Computed values

When Fe3Co4Pt [Cmmm] (-2.4% uniaxial strain along [001]) is calculated with PBEsol, the net spin moment is 1.87 μB per atom. When tetragonal ordered Ga₀.₈Al₀.₂Bi [I-4, #82] is calculated with PET-MAD-S 1.6 (machine-learned potential), the bulk modulus B is 41 GPa. When orthorhombic KLaTi₂O₆ (potassium lanthanum titanium oxide) [Amm2, #38] (+2% uniaxial strain along [001]) is calculated with MACE-MPA-0+D3(BJ) (machine-learned potential), the cell volume per atom is 12.1 Å3/atom. When cubic CsRbPtI₆ (cesium rubidium platinum iodide) [F-43m, #216] (-0.8% biaxial strain in the (111) plane) is calculated with r2SCAN, the electron band mass is 0.37 m_0. We ran PBEsol on monoclinic ordered TiGe₀.₂₅Si₁.₇₅ [C2, #5] and found that its shortest center-to-vertex distance in the Si coordination polyhedron is 2.494 Å and its d_max from Si to its first coordination shell is 3.217 Å. When trigonal ordered In₀.₅Al₀.₅N [P3m1, #156] is calculated with PBE, the electron band mass is 0.14 m_0. When rhombohedral CaBi₂SnO₆ (calcium bismuth tin oxide) [R-3, #148] is calculated with SCAN, the electron band mass is 0.56 m_0. When orthorhombic MnZnO₂ (manganese zinc oxide) [Pmc2₁, #26] (-2% biaxial strain in the (001) plane) is calculated with optB88-vdW, the maximum local spin moment is 4.510 Bohr magnetons, the energy relative to the unstrained structure is 4.833 meV per atom and the direction-averaged in-plane stress σip (positive for tension) is -3.101 GPa. When tetragonal Hf₂ZrTiO₈ (hafnium zirconium titanium oxide) [P-42m, #111] (+1.5% biaxial strain in the (001) plane, other dimensions held) is calculated with PET-OMat-S (machine-learned potential) (remark: without LO-TO splitting), the ω_max(Γ) is 706 cm-1. When SnGeTe2 [C2/m] (+0.75% biaxial strain in the (100) plane) is calculated with PBE (remark: doubtful: the gap is so narrow that the bands may be crossed or inverted), the theoretical Eg is 0.14 eV. When monoclinic intermetallic Co₃Ni₄Fe [P2/m, #10] is calculated with optB88-vdW (remark: doubtful: it includes the strain energy of another functional's geometry), the E_f is 0.00 eV/atom. We ran PBE on W2S3Te [Pmc21] (-2.4% uniaxial strain along [100]) (remark: doubtful) and found that its electron band mass is 0.48 m_0. We ran PBEsol on trigonal SrMg₂N₂ (strontium magnesium nitride) [P-3m1, #164] (-3.6% biaxial strain in the (0001) plane, other dimensions held) and found that its one-third of the trace of the high-frequency dielectric tensor is 6.094 and its mean long-wavelength refractive index is 2.469. We ran PBE+D3 on tetragonal Ag₂HBr [P4/nmm, #129] and found that its minimum optical phonon frequency ω_min at the Γ point (imaginary modes negative) is -457.7 cm-1. As measured, MgO (Fm-3m) has a formation enthalpy of -601.6 kJ/mol (298 K, microcrystal). When h-BN-type magnesium oxide (started as wurtzite) is calculated with LDA, the E_f is -3.05 eV/atom. We ran r2SCAN on trigonal VSiC₂ [P3m1, #156] (remark: doubtful) and found that its DOS near EF (about ±0.2 eV) is 0.207 states/eV per atom. When hexagonal intermetallic LaYRh₆Sn₄ [P6/mmm, #191] is calculated with PBE, the theoretical Eg is 0.00 eV. In the lab, GeO2 (rutile, P42/mnm) shows a band gap of 4.6 eV. When cristobalite-type germanium dioxide [P4₁2₁2, #92] is calculated with HSE06, the theoretical Eg is 5.33 eV. When tetragonal lead titanate (-1.5% uniaxial strain along [001]) is calculated with GLLB-SC, the hole effective mass mh* harmonically averaged over directions is 0.541 m_0. We ran r2SCAN on Ga2AlN3 [Immm] (+1% uniaxial strain along [001]) and found that its hole effective mass mh* harmonically averaged over directions is 0.600 m_0, its energy relative to the unstrained structure is 1.284 meV per atom and its stress along the uniaxial loading direction (positive for tension) is 4.392 GPa. When NbRu [P-6m2] is calculated with PBEsol, the DOS near EF (about ±0.2 eV) is 1.174 states/eV per atom and the mean Fermi speed is 4.045 10⁵ m/s. When tetragonal ThBiSe (thorium bismuth selenide) [P4/nmm, #129] is calculated with PBEsol, the minimum optical phonon frequency ω_min at the Γ point (imaginary modes negative) is 53.09 cm-1. When unstrained CdS (sphalerite, F-43m) is measured, the band gap is 2.4 eV. When zinc-blende cadmium sulfide [F-43m, #216] (-1.5% uniaxial strain along [001]) is calculated with GW (G₀W₀@PBE), the theoretical direct band gap is 1.892 eV. When trigonal Sr₃HfTi₂O₉ (strontium hafnium titanium oxide) [P-3m1, #164] is calculated with PBEsol, the E_f is -3.34 eV/atom. We ran PBE on tetragonal intermetallic CuIn₃ [P4/mmm, #123] (on the lattice of AgIn3) and found that its nearest-neighbor distance averaged over all atoms is 3.004 Å and its mean distance between the copper site and the 12 closest atoms is 3.039 Å. When trigonal PtAsF [P3m1, #156] (at 2 GPa) is calculated with vdW-DF-cx, the theoretical Eg is 0.26 eV. When spinel cadmium indate [Fd-3m, #227] (+1.5% biaxial strain in the (110) plane) is calculated with PBE, the electron band mass is 0.15 m_0. When HfWSi4 [Amm2] is calculated with SCAN, the E_f is -0.13 eV/atom. Measurements on LiTaO3 (hexagonal, R3c) find a formation enthalpy of -1419.2 kJ/mol (298 K). When LiTaO3 [P4/mbm] is calculated with PBE (remark: doubtful: it includes the strain energy of another functional's geometry), the E_f is -2.72 eV/atom. We ran PBEsol on tetragonal IrCo₂PdSi₈ (iridium cobalt palladium silicide) [P4/mmm, #123] and found that its DOS near EF (about ±0.4 eV) is 0.283 states/eV per atom. When orthorhombic GeCP₂H₅I₃ [Amm2, #38] (on the lattice of SnCP2H5I3) is calculated with PBE, the electron band mass is 0.46 m_0. When rhombohedral LuAl₃O₆ (lutetium aluminum oxide) [R3, #146] is calculated with MACE-MPA-0 (machine-learned potential), the cell volume per atom is 9.8 Å3/atom.